cubic Cu₈O₂SeS in F-43m, cubic by HSE (remark: doubtful: it includes the strain energy of another functional's geometry) => enthalpy of mixing ΔH_mix from the P-43m end members Cu₄OS and Cu₄OSe 7.228 meV atom⁻¹